First-principles data

Compound	Symmetry	Method	Elastic Debye temperature [K]
WIr$_2$Ag	P4/mmm	PBEsol	327.1
ScGaN2	Cm	PET-OMAD-S (machine-learned potential)	500.7
TaRhCo$_2$	P4/mmm	PBE	464.1
BaMg2Sb2	P-3m1	PBEsol	249.4
CuAu-ordered GaAlN$_2$	-	PBEsol	722.6
silicon diselenide	P4$_1$2$_1$2	PBEsol	225.3
Na$_4$H$_3$I	Pm$\bar{3}$m	PET-OMAD-S (machine-learned potential)	278.1
AlNbRu$_2$	P4/mmm	PBEsol	485.2
NiAs-type SnCu	-	PBEsol	276.2
Li$_4$ICl$_3$	Pm$\bar{3}$m	PBEsol	320.9
Ba$_3$Li	Fm$\bar{3}$m	PET-OMAD-S (machine-learned potential)	88.11
CoNiSn2	P4/mmm	r2SCAN	173.7